1. a 5-atom Mg cluster on bare monoclinic HfO2(-111), lowest form found, unreacted with the surface: r2SCAN+rVV10 (remark: this method missed its lab check) ΔE per atom relative to bulk metal 0.53 eV, Eb/n relative to isolated gas-phase atoms (positive = bound) 1.28 eV, ΔE of fission into supported clusters of size 3 and 2 0.52 eV
2. Nb substituting for one Rh atom in the first layer of the Rh(100) surface: r2SCAN+rVV10 on rescaled rev-vdW-DF2 geometries (remark: the same calculation in rev-vdW-DF2 missed its lab check on pure metals) Nb_Rh defect formation energy with chemical potentials from solid Nb and solid Rh -1.53 eV, solute segregation energy (zero at the corresponding site 3.7 Å deep, negative where this site is more stable) 0.22 eV
3. CH₃-functionalized amorphous SiO₂ (4.1 Si-CH₃ per nm²), one impact of a neutral 50 eV Ar atom, incident along the normal, on a line that passes 0.98 Å from H 1.2 Å above the top and 1.54 Å from H 1.4 Å above the top, slab at 0 K, depths below the host's highest atom, negative above it: r2SCAN molecular dynamics (remark: one trajectory, not a mean; a learned potential made the glass) distance from the impinging particle to its closest neighbor after 27.8 fs of simulation time 1.99 angstrom, distance from the impinging particle to its closest neighbor after 33 fs of simulation time 1.82 angstrom, distance from the impinging particle to its closest neighbor after 60.3 fs of simulation time 2.30 angstrom, distance from the impinging particle to its closest neighbor after 103.3 fs of simulation time 2.13 angstrom, distance from the impinging particle to its closest neighbor after 187.6 fs of simulation time 2.73 angstrom, distance from the impinging particle to its closest neighbor after 269.8 fs of simulation time 3.23 angstrom
4. amorphous ZrO₂ on an amorphous Al₂O₃ substrate, O atom (bonded to 3 Al at 1.73 to 1.83 Å; 4.3 Å from the defect's centre; 3.1 Å into the amorphous Al2O3 from the interface) at an O vacancy (charge 0; 0.5 Å into the amorphous Al2O3 from the interface) in a stack: PBEsol ΔSCF on HSE06 geometries (remark: atoms' shifts narrowly missed their lab check; one small model of the interface) change in the same atom's O 1s binding energy on introducing the defect 0.01 eV, initial-state component of the O 1s CLS vs. the same atom in the defect-free cell 0.03 eV, final-state contribution to the O 1s core-level shift relative to the same atom without the defect -0.02 eV
5. (110)-oriented silicon with hydrogen surface termination outside the reaction site, band of the Si-H stretch of SiH2 bonded to Cl and Ge (the lower in wavenumber of 2 such; one mode per cell) at the reacting site after the step SiH2Cl2(g) → SiH2Cl* + Cl* (at two bonded surface atoms (bare Si and bare Ge)), 1.3 nm² cell: rev-vdW-DF2 (remark: not checked against measurements; the product may have lower forms) absolute IR intensity A per cell (E-field perpendicular to the surface) 9.4 km/mol
6. InAs (001) (beta2(2x4) reconstruction, otherwise clean), reaction AsH2C(CH3)3(g) + CH3* → AsHC(CH3)3* + CH4(g) (exchange with a surface group; the molecule's H atom bonds to the surface group's C atom, and the rest of the molecule stays on the surface) at a surface In atom at the trench's edge, a neighbouring As bears H, 2.96 nm² cell: transition-state theory on r2SCAN+rVV10 (remark: not checked against measurements) log10 of the rate constant in s⁻¹ from the adsorbed state at 400 °C 2.9, log10 of the rate constant in s⁻¹ from the adsorbed state at 550 °C 4.6, log10 of the rate constant in s⁻¹ from the adsorbed state at 700 °C 5.8
7. AuAl₂ (Fm3̄m, no. 225), freestanding nanowire (growth direction [110], diameter 1.07 nm), 21 atoms per repeat, as Al14Au7: DFT (r2SCAN) (remark: this method missed its lab check on elements' work functions; partly reconstructed from the ideal cut) work function 4.25 eV
8. amorphous Ga-Zn-O with Ga:Zn = 1:1, Zn atom (bonded to 5 O; 3.94 Å from the defect) at an O vacancy (charge 0; the missing O was bonded to 2 Ga and 1 Zn; nearest metals Ga at 1.5 Å, Ga at 1.6 Å, Zn at 2.3 Å, Zn at 3.3 Å and Ga at 3.6 Å): DFT (r2SCAN) (remark: such values missed their lab check; a learned potential made the glass) QCC C_Q for Zn-67 -9.7 MHz, electric field gradient asymmetry parameter 0.81
9. α-Al₂O₃ (R3̄c, no. 167), fluorine-for-oxygen substitution next to a lanthanum-for-aluminum substitution, charge +1, atom: F with 3 Al at 1.92 to 2.17 Å and 1 La at 2.57 Å, part of the defect: r2SCAN ΔSCF (remark: such values missed their lab check, which had only other elements) ΔEB(F 1s) relative to F_O (q = +1) -0.45 eV, F 1s initial-state CLS vs. F_O (q = +1) -0.42 eV, final-state relaxation contribution to the F 1s BE shift (reference: F on the O sublattice at charge +1) -0.03 eV
10. amorphous La2Si2O7, one triplet O2 molecule, at one cell's lowest site, centred 2.35 Å from the nearest atom of the undisturbed glass, closest contact O to O 2.45 Å: r2SCAN+rVV10 (remark: not checked against measurements; a learned potential made the glass; the search can miss sites where the gas takes an electron or reacts) E_sol (vs. free gas, < 0 if bound) 0.28 eV, zero-point energy correction to the solution energy 0.06 eV
11. 4H-SiC(0001), with one OH on each top Si atom, band of the Si-O stretch of OH bonded to Si (the lower in wavenumber of 2 such; 8 modes per cell) at the reacting site before the step O-H* + MoO2Cl2 → O-MoO2Cl* + HCl, 1.0 nm² cell: DFT (PBEsol) (remark: an idealized termination) mean bond length ⟨r⟩ of the stretching bonds 1.665 angstrom
12. hexagonal La2O3 (P-3m1), F on O's site next to Si on La's site, charge 0, at a 4-fold site of O, C1 but nearly Cs symmetry, local vibrational mode: the highest of 2: HSE06 at r2SCAN's lattice (remark: its lab check passed, but had no case like this) harmonic frequency 682 cm⁻¹
13. Al₅Mo (R3̄c, no. 167), rearranged defect that started as C on the Mo site: RPBE + defect scattering theory (remark: not checked against measurements; a host atom left its site as it relaxed; another form has nearly the same energy) orientationally averaged specific residual resistivity (dilute limit) 79.2 μΩ cm per at.%
14. MgO (Fm3̄m, no. 225), magnesium monovacancy, net spin 3 μB at charge +1 and 2 μB at charge 0: DD-r2SCAN (remark: such values missed their lab check) photon energy of vertical emission on electron capture at charge +1, if radiative 5.81 eV, E_abs for electron photoemission to the conduction band from q = 0 (vertical) 8.52 eV, vertical luminescence energy for valence-band hole capture, initial defect charge 0 0.10 eV, vertical optical ionization energy, hole to the valence band, initial charge state +1 2.81 eV
15. Ga₂O₃ (amorphous), reaction Ga-O + H2 → Ga-H + H-O of one molecule with one Ga-O bond, at one 1.78 Å bond picked for a low transition state and for a low product, with the attacked Ga bonded to 4 O, and the leaving O to 2 Ga at an angle of 140° to the bond: PBE0-D3(BJ) on r2SCAN+rVV10 geometries (remark: barely checked against measurements; a learned potential made the glass; probably about 0.2 eV too low, to judge by coupled cluster on molecules; the search is unsure in glasses with a metal; reducing the cations instead may be far more favourable; the attacked bond doesn't fully break) barrier height ΔE‡ relative to the infinitely separated molecule and glass 0.58 eV, reaction barrier measured from the molecule's most stable state beside the bond 0.37 eV
16. Mo(110) with no preadsorbed species, band of the antisymmetric deformation of CH3 bonded to C (2 modes per cell) at the reacting site after the step Pt(MeCp)Me3 → Pt(MeCp)Me2* + Me*, 1.1 nm² cell: r2SCAN+rVV10 (remark: not checked against measurements; other bonds also changed, which the equation doesn't show; the product may have lower forms) absolute IR intensity A per cell (E-field perpendicular to the surface) 1.7 km/mol
17. Zn₂SnO₄ (P₄₁₂₂) doped with Ti on 6.25% of the Sn sites (7.7×10²⁰ cm⁻³), periodic array of neutral dopants, at the undoped r2SCAN lattice, no spin-orbit coupling: LAK on r2SCAN geometries (remark: the same calculation in HSE06 missed its lab check) theoretical doping-induced change in the separation of the host-like conduction and valence band edges 0.079 eV
18. reaction Ru(hfac)2(CO)2* → Ru(hfac)2(CO)* + CO* on Ru(0001) precovered with 0.6 hfac per nm², 1.59 nm² cell, hfac: hexafluoroacetylacetonate: harmonic transition-state theory on rev-vdW-DF2 (remark: this method missed its lab check on clean surfaces' barriers; any barrier to entering the layer is left out; may be too fast, as any rise to the separated fragments isn't counted) log10 of the unblocked reaction probability per gas-surface encounter at 300 °C (no blocking by the layer) 0.0
19. bare (110)-oriented tantalum surface, Cl atom (in Cl4Ta; bonded to Ta, and to 2 Ta of the surface; one of 2 alike) of the adsorbed product of the step TaCl5 → TaCl4* + Cl*, coverage 0.81 per nm²: r2SCAN+rVV10 (remark: the product may have lower forms) internuclear distance of the chlorine-tantalum bond 2.51 angstrom, minimum Cl–Ta bond distance to the substrate 2.64 angstrom, maximum Cl–Ta bond distance to the substrate 2.73 angstrom, perpendicular height above the outermost heavy atom of the adsorbate-free substrate 2.4 angstrom